Al in Fm-3m, Pd on Al's site at the intrinsic stacking fault on (111), relative to its site in the bulk; r2SCAN (VASP) (remark: not checked against measurements); site energy at 1.2 Å from the fault center (hexagonal stacking) 0.047 eV; E_seg (cubic stacking, 3.5 Å from the fault midplane) 0.088 eV; E_seg (cubic stacking, 5.8 Å from the fault midplane) -0.036 eV; E_seg (cubic stacking, 10.4 Å from the fault midplane) -0.015 eV
pristine NiSi(010) in the Pnma setting with b as the smallest lattice parameter, F atom (in CF2; bonded to C; one of 2 alike) of reacted CF3 (split into CF2 (on Si) and F (on Si)), surface coverage 0.89 nm⁻²; PBEsol ΔSCF on r2SCAN+rVV10 geometries (remark: not checked against measurements; the thin slab distorts; the surface is metastable, as it has a lower form; other products may be lower); F 1s binding energy plus the adsorbate-free surface's work function minus the 1s binding energy of F bonded to H in gaseous HF -3.61 eV